DFT results

PBEsol on HSE06 geometries predicts that a vacancy of Si next to interstitial F in 4H-SiC [P63mc] (4H polytype, charge -2, spin 1/2, on the quasi-cubic site of Si, about Cs symmetry, nucleus: C with 3 Si at 1.77 Å, 3.55 Å from the atom with the most spin, mean of 2 alike) has an A_iso(¹³C) of 10.5 MHz, a dipolar ¹³C hyperfine coupling constant T (A∥ = a_iso + 2T) of 8.53 MHz and a net spin within the atom's Voronoi cell of 0.092 electrons.